DFT results

Th2RhSi3 in Fmmm / r2SCAN / net moment 0.00 μB per atom
Be2BO2N in P3m1 / PBE / net moment 0.00 μB per atom
ThMn2P2 in I4/mmm / r2SCAN / net moment 0.00 μB per atom
Ba2Mn2SbAs3 in Imm2 / r2SCAN / net moment 0.00 μB per atom
AlNZr$_{2}$ MAX phase / r2SCAN+rVV10 / net moment 0.00 μB per atom
triclinic F$_{23}$Mn$_{12}$ in P1 / r2SCAN+U+rVV10 / net moment 0.00 μB per atom
tetragonal GaNiRhZn in I-4m2 / r2SCAN / net moment 0.00 μB per atom
orthorhombic GeO$_{4}$Ti in Cmmm / r2SCAN / net moment 0.00 μB per atom